Computed values

| Formula | Space group | System | Method | Remark | Result |
|---|---|---|---|---|---|
| Rb2AgTlI4 | P2/m | lattice parameters set to Rb2KTlI4 values | DFT-HSE06 | - | average nearest-neighbor distance ⟨d_NN⟩ 3.315 Å; average distance from the Ag site to its 6 nearest neighbors 3.388 Å |
| MoAs2 | C2/m | +4.5% shear deformation between [001] and [010] | DFT-r2SCAN | - | average nearest-neighbor distance ⟨d_NN⟩ 2.534 Å; shortest Mo–neighbor distance in the first coordination shell 2.555 Å; maximum first-shell bond length around molybdenum 3.327 Å |
| CuInPbTe3Se | P1 | on the lattice of CuInSnTe3Se | DFT-r2SCAN | - | average nearest-neighbor distance ⟨d_NN⟩ 2.553 Å; average distance from the Pb site to its 4 nearest neighbors 2.852 Å |
| ordered ZnGe0.5Si0.5Sb0.5P1.5 | P1 | lattice parameters set to Zn2SnSiSbP3 values | DFT-r2SCAN | - | average nearest-neighbor distance ⟨d_NN⟩ 2.381 Å; average distance from the Ge site to its 4 nearest neighbors 2.463 Å |
| Mg2NiAu | Fm-3m | lattice parameters set to Mg2NiCu values | DFT-r2SCAN | - | average nearest-neighbor distance ⟨d_NN⟩ 2.653 Å; average distance from the Au site to its 8 nearest neighbors 2.653 Å |
| open-framework Si (Si24) | Cmcm | +1% biaxial strain in the (010) plane, other dimensions held | DFT-HSE06 | - | average nearest-neighbor distance ⟨d_NN⟩ 2.350 Å; shortest Si–neighbor distance in the first coordination shell 2.342 Å; maximum first-shell bond length around silicon 2.388 Å |
| HfSn2S5Se | Cm | -4.5% uniaxial deformation along [001], cell otherwise fixed | r2SCAN+D3(BJ) | - | average nearest-neighbor distance ⟨d_NN⟩ 2.543 Å; shortest S–neighbor distance in the first coordination shell 2.516 Å; maximum first-shell bond length around sulfur 2.584 Å |
| NaO3 | P21 | at 10 GPa | DFT-r2SCAN | - | average nearest-neighbor distance ⟨d_NN⟩ 1.561 Å; shortest O–neighbor distance in the first coordination shell 1.335 Å; maximum first-shell bond length around oxygen 1.342 Å |
| ordered Cd0.2Zn0.8Te | P3m1 | (0001) biaxial strain, ε_∥ = +2%, ε_⊥ = 0 | DFT-r2SCAN | - | average nearest-neighbor distance ⟨d_NN⟩ 2.690 Å; shortest Cd–neighbor distance in the first coordination shell 2.806 Å; maximum first-shell bond length around cadmium 2.846 Å |
| GaCl2Br | C2/m | at 6 GPa | r2SCAN+D3(BJ) | doubtful | average nearest-neighbor distance ⟨d_NN⟩ 2.173 Å |
| YZrNi4Al2 | P-6m2 | lattice parameters set to ScZrNi4Al2 values | DFT-r2SCAN | - | average nearest-neighbor distance ⟨d_NN⟩ 2.484 Å; average distance from the Y site to its 8 nearest neighbors 2.768 Å |
| PtZnF4 | I-4 | lattice parameters set to PdZnF4 values | DFT-PBEsol | - | average nearest-neighbor distance ⟨d_NN⟩ 1.924 Å; average distance from the Pt site to its 4 nearest neighbors 1.977 Å |
| wurtzite InSb | P63mc | +3% shear deformation between [0001] and [1-100] | DFT-r2SCAN | - | average nearest-neighbor distance ⟨d_NN⟩ 2.831 Å; shortest Sb–neighbor distance in the first coordination shell 2.829 Å; maximum first-shell bond length around antimony 2.847 Å |
| MgZn5Te6 | P3m1 | (10-10) biaxial strain, ε_∥ = +1.6%, ε_⊥ = 0 | DFT-r2SCAN | - | average nearest-neighbor distance ⟨d_NN⟩ 2.686 Å; shortest Zn–neighbor distance in the first coordination shell 2.676 Å; maximum first-shell bond length around zinc 2.696 Å |
| CoNiAgIr | Pmm2 | lattice parameters set to CoNiAgCu values | DFT-r2SCAN | - | average nearest-neighbor distance ⟨d_NN⟩ 2.528 Å; average distance from the Ir site to its 12 nearest neighbors 2.608 Å |
| Rb2CsKAg4S4 | C2/m | +2% biaxial strain in the (100) plane, other dimensions held | DFT-HSE06 | - | average nearest-neighbor distance ⟨d_NN⟩ 2.902 Å; shortest S–neighbor distance in the first coordination shell 2.567 Å; maximum first-shell bond length around sulfur 2.621 Å |
| Rh2CuSn | Fm-3m | lattice parameters set to Rh2CuGe values | DFT-r2SCAN | - | average nearest-neighbor distance ⟨d_NN⟩ 2.569 Å; average distance from the Sn site to its 8 nearest neighbors 2.569 Å |
| Ag10InSn | C2/m | - | DFT-r2SCAN | doubtful: the k-mesh, or the interpolation on it, may be too coarse | average nearest-neighbor distance ⟨d_NN⟩ 2.899 Å; lattice constant a 8.495 Å; lattice parameter b 8.479 Å; unit cell dimension c 6.407 Å; ∠(a, c) of the conventional cell 109.3 deg |
| Sc2TiCu3 | Cmmm | lattice parameters set to Sc2TiPd3 values | DFT-r2SCAN | - | average nearest-neighbor distance ⟨d_NN⟩ 2.736 Å; average Cu-site bond length (first coordination sphere) 2.951 Å |
| In6PSb5 | C222 | +2.25% shear deformation between [100] and [010] | DFT-r2SCAN | - | average nearest-neighbor distance ⟨d_NN⟩ 2.731 Å; shortest P–neighbor distance in the first coordination shell 2.607 Å; maximum first-shell bond length around phosphorus 2.620 Å |
| KN3 | R-3m | +4.5% shear strain between [1-100] and [11-20] | DFT-r2SCAN | - | average nearest-neighbor distance ⟨d_NN⟩ 1.593 Å; shortest K–neighbor distance in the first coordination shell 2.847 Å; maximum first-shell bond length around potassium 2.863 Å |
| InHgBi2P2 | Pm | lattice parameters set to InHgBi2As2 values | DFT-r2SCAN | - | average nearest-neighbor distance ⟨d_NN⟩ 2.827 Å; average distance from the P site to its 6 nearest neighbors 2.878 Å |
| Ba4CoCuO6 | C2/m | - | DFT-r2SCAN | doubtful: two programs disagree under PBEsol | average nearest-neighbor distance ⟨d_NN⟩ 2.117 Å |
| ordered Ga0.75Al0.25N | R3m | +1.6% uniaxial deformation along [11-20], cell otherwise fixed | DFT-HSE06 | - | average nearest-neighbor distance ⟨d_NN⟩ 1.928 Å; shortest Ga–neighbor distance in the first coordination shell 1.944 Å; maximum first-shell bond length around gallium 1.965 Å |
| ordered Ta0.5Nb0.5As2 | Cm | +3% uniaxial deformation along [001], cell otherwise fixed | DFT-r2SCAN | - | average nearest-neighbor distance ⟨d_NN⟩ 2.621 Å; shortest Ta–neighbor distance in the first coordination shell 2.681 Å; maximum first-shell bond length around tantalum 3.419 Å |
| ordered Hg0.75Zn0.25S0.5Te0.5 | Pmm2 | (001) biaxial strain, ε_∥ = +2.4%, ε_⊥ = 0 | DFT-r2SCAN | - | average nearest-neighbor distance ⟨d_NN⟩ 2.654 Å; shortest S–neighbor distance in the first coordination shell 2.480 Å; maximum first-shell bond length around sulfur 2.645 Å |
| Hf4Cr | I4/m | lattice parameters set to Hf4W values | DFT-PBEsol | - | average nearest-neighbor distance ⟨d_NN⟩ 2.756 Å; average distance from the Cr site to its 8 nearest neighbors 2.756 Å |
| rock-salt YN | - | (001) biaxial strain, ε_∥ = +1.5%, ε_⊥ = 0 | DFT-HSE06 | - | average nearest-neighbor distance ⟨d_NN⟩ 2.441 Å; shortest Y–neighbor distance in the first coordination shell 2.441 Å; maximum first-shell bond length around yttrium 2.477 Å |
| ordered Au2SnSe1.5S0.5Te | P1 | lattice parameters set to Ag4Sn2Se3STe2 values | DFT-PBEsol | - | average nearest-neighbor distance ⟨d_NN⟩ 2.459 Å; average distance from the Au site to its 4 nearest neighbors 2.758 Å |
| HfZrGeN | P-6m2 | lattice parameters set to HfZrSnN values | DFT-r2SCAN | - | average nearest-neighbor distance ⟨d_NN⟩ 2.469 Å; average distance from the Ge site to its 12 nearest neighbors 3.141 Å |
| AsSCl | P3m1 | lattice parameters set to SbSCl values | rev-vdW-DF2 | - | average nearest-neighbor distance ⟨d_NN⟩ 2.639 Å; average distance from the As site to its 6 nearest neighbors 2.671 Å |
| GaSiSb | P-3m1 | lattice parameters set to GaGeSb values | DFT-r2SCAN | - | average nearest-neighbor distance ⟨d_NN⟩ 2.545 Å; average distance from the Si site to its 4 nearest neighbors 2.559 Å |